| formula | space group | functional | bulk modulus in the Reuss approximation at room temperature from the r2SCAN meta-GGA [GPa] |
|---|---|---|---|
| Hf7Ba2O16 | R-3 | r2SCAN, Reuss's bound at 300 K | 189.7 |